Crystal  Symmetry  System  Method  Remark  Result
atomic O on the Mo/Si-terminated tetragonal MoSi2(110) surface  -  the most weakly bound atom of an adsorbed layer of 5.6 O atoms/nm² (3 per cell), with the others left on the surface, most stable site  rev-vdW-DF2  -  largest displacement of a host atom (in the cell, from all its O atoms together) 0.40 Å; strain energy of the host lattice (in the cell, from all its O atoms together) 0.83 eV
a-InGaO (In:Ga = 1:2)  -  Ga atom (with a share of the trapped electrons; neighbours O at 1.86, 1.89 and 1.91 Å; nearest metal Ga at 2.67 Å; 1.63 Å from the defect) at an O vacancy (charge 0; the missing O was bonded to 3 Ga; nearest metals Ga at 1.6 Å, Ga at 1.7 Å, Ga at 2.3 Å, Ga at 2.9 Å and Ga at 3.1 Å)  r²SCAN ΔSCF  not checked against measurements; a learned potential made the glass  core-level Ga 2p binding-energy shift (relative to its element's mean in the defect-free film) -0.33 eV
orthorhombic TiSi₂  Fddd  C54 structure, axes b < a < c, in compression along [100], other stresses relaxed  DFT-PBEsol  past the peak, where the crystal may have given way; past the first instability in r2SCAN  true compressive stress (at 14.8% compressive strain) 70.4 GPa
Ga/Sb co-substituted rutile TiO₂ (1 Ga and 1 Sb per 16 f.u., each replacing one Ti)  -  lowest arrangement found, stress-free, space group Fmm2, the ideal rutile cell's axes a ≤ b  PBEsol on r²SCAN+rVV10 geometries  not checked against measurements  mean Born effective charge of Ga along a 3.96 e; mean Born effective charge of Ga along b 3.96 e; mean Born effective charge of Ga along c 3.97 e; mean Born effective charge of O along a -2.96 e; mean Born effective charge of O along b -2.96 e; mean Born effective charge of O along c -3.57 e
clean niobium (110) surface  -  ordered monolayer of the amine C12H27N (R-NH2 → RNH2*, R = dodecyl), 4.34 molecules per nm², 1 per cell  r²SCAN+rVV10 on rev-vdW-DF2 geometries  this kind of calculation missed its lab check; such changes were mostly too negative  change in work function on coating -2.81 eV
Mg-Ta co-doped m-ZrO₂ (P21/c), 6.25 cat% Mg and 12.5 cat% Ta  -  stress-free, one quasi-random Zr26Ta4Mg2O64 cell  r²SCAN+rVV10  not checked against measurements  shortest edge of the pseudocubic cell 5.096 Å; middle edge of the pseudocubic cell 5.197 Å; longest edge of the pseudocubic cell 5.267 Å
BN  F-43m  Cu on B's site, net spin 3 μB at charge +1 and 2 μB at charge 0  DD-r²SCAN  such values missed their lab check  emission width at 0 K (electron capture at charge +1) 0.48 eV; emission width at 0 K (hole capture at charge 0) 0.46 eV
aqueous-phase reaction of HF₂⁻ with SiH₂(SiH₃)-SiH₃ (Si cluster model) that breaks the Si-Si bond  -  2 further explicit waters, etchant at 1 mol/L, associative path  PBE0-D3(BJ)/SMD//B3LYP-D4  this method missed its lab check  Gibbs energy of the reactant complex relative to the separated reactants (25 °C) 29.8 kJ/mol; Gibbs energy of the first transition state relative to the separated reactants (Si-F forms, 25 °C) 72.0 kJ/mol; Gibbs energy of the first intermediate relative to the separated reactants (adduct, 25 °C) 65.6 kJ/mol; Gibbs energy of the second intermediate relative to the separated reactants (with the bond broken and a new group on the center, 25 °C) 101.6 kJ/mol; Gibbs energy of the third transition state relative to the separated reactants (Si-O forms and 2 H transfers, 25 °C) 106.7 kJ/mol; Gibbs energy of the product complex relative to the separated reactants (25 °C) -40.6 kJ/mol
hydroxylated β-Ga₂O₃(010) surface with 5.8 terminal and 5.8 bridging OH groups per nm²  -  O atom (in C4H10GaO3; bonded to 2 O; accepting an H bond from O) of the adsorbed product of the step O-GaEt2* + O3 → O-GaEt(CH2CH2-OOOH)* (earlier: GaEt3 binds at O-H and loses Et as C2H6), coverage 0.73 per nm²  HSE06 ΔSCF on r²SCAN+rVV10 geometries  its lab check passed, but had no case like this; the product may have lower forms; less sure, as electrons probably drifted into a level that the hole pulls down  core-level O 1s binding energy (from the vacuum level of the adsorbate-free surface, calibrated to one measured line) 540.23 eV; core-level O 1s binding-energy shift (relative to the substrate's own line) 4.47 eV
amorphous In-Ga-Zn oxide (In:Ga:Zn = 2:1:1)  -  O atom (bonded to 3 In; 3.60 Å from the defect) at an O vacancy holding two H (charge 0; as two H on metals; the missing O was bonded to 3 In; nearest metals In at 1.9 Å, In at 2.1 Å, In at 2.3 Å, In at 3.1 Å and Ga at 3.4 Å)  HSE06 on r²SCAN geometries  such values missed their lab check; a learned potential made the glass  quadrupole coupling C_Q of ¹⁷O 4.36 MHz
F on O's site in amorphous In-Ga-Zn oxide (In:Ga:Zn = 1:3:6)  -  at an O site originally bonded to Ga at 1.93 Å, Zn at 1.96 Å, Zn at 1.99 Å, Zn at 2.05 Å  hybrid DFT (HSE06)  a learned potential made the glass; not checked against measurements; one site in one model; includes a lasting rearrangement of the glass  Fermi level, counted upwards from the conduction band minimum, at which the ion takes two electrons and parts into a neutral O vacancy and a distant ion (charge +1) 0.66 eV
reactant complex of the gas-phase ligand exchange SiH2(CH3)(N(CH3)2) + Al(CH3)3 → SiH(CH3)2(N(CH3)2) + AlH(CH3)2  -  singlet  ωB97M-V//ωB97X-D3(BJ)  not checked against measurements  enthalpy at 298 K relative to the separated reactants -100.7 kJ/mol
tetragonal rutile SnO₂  -  cadmium dopant on a tin site (CdSn), charge 0, spin 1, about D2h symmetry, nucleus: Sn with 6 O at 2.06 Å, 3.72 Å from the atom with the most spin, mean of 4 alike  r²SCAN on HSE06 geometries  -  net spin on the atom (in its Voronoi cell) -0.001 electrons
quartz (SiO₂)  P3₂21  tin dopant on a silicon site adjacent to copper in an interstitial position (Sn_Si–Cuᵢ), charge 0, spin 1/2, about C1 symmetry  r²SCAN on HSE06 geometries  this charge is never the stable one  net spin on all the Cu atoms 0.03 electrons; net spin on all the O atoms 0.52 electrons; net spin on all the Si atoms 0.01 electrons; net spin on all the Sn atoms 0.44 electrons
fluorinated monoclinic HfO₂(001) with a bridging F density of 7.6 nm⁻², after HF adsorption at 5.7 nm⁻²  -  removal of one surface atom as HfF4(g), 1.05 nm² cell  r²SCAN+rVV10  not checked against measurements; a rebuilt layer, which a real surface needn't reach; an upper bound; the starting surface has a lower form  removal energy (at the easiest site found, with any ligands taken from the surface) 4.87 eV
β-Si3N4(10-10) with 4.5 NH2 and 4.5 NH per nm²  -  etch step (*N)3Si(NH2) + HF(g) + NH3(g) → (*N)3SiF + NH3(g) + NH3(g) (HF replacing NH2, with NH3 as the proton's relay), 1.32 nm² cell  HSE06-D3(BJ)//r²SCAN+rVV10  not checked against measurements; a proton is already shared or passed in the adsorbed state  co-adsorption energy of both molecules before reaction (negative if bound) -1.41 eV